Computed values

ScMn₂Zn₄ (No. 139) | r2SCAN (remark: not the ground state) | lattice parameter along the a axis 6.476 angstrom | cell parameter along the c axis 5.189 angstrom | mean bond length between the Zn site and its 9 nearest neighbours 2.681 angstrom
RbRuO₂ (No. 15), external pressure of 1.5 GPa | r2SCAN | lattice parameter along the a axis 7.298 angstrom | unit-cell edge length b 9.336 angstrom | cell parameter along the c axis 5.051 angstrom | crystal density 4.766 g cm⁻³ | mean nearest-neighbour distance 2.169 angstrom | mean bond length between the O site and its 2 nearest neighbours 1.950 angstrom
NbW3S7Se (P3m1), +0.75% biaxial strain in the (0001) plane | r2SCAN+D3(BJ) | lattice parameter along the a axis 3.251 angstrom | cell parameter along the c axis 24.65 angstrom | crystal density 6.976 g cm⁻³ | mean nearest-neighbour distance 2.437 angstrom | shortest S nearest-neighbour distance 2.412 angstrom | maximum distance from S to its first-shell neighbors 2.452 angstrom
GeClF₃ (No. 36), external pressure of 3 GPa | HSE06+D3 | lattice parameter along the a axis 6.982 angstrom | unit-cell edge length b 9.963 angstrom | cell parameter along the c axis 4.657 angstrom | crystal density 3.384 g cm⁻³ | mean nearest-neighbour distance 1.768 angstrom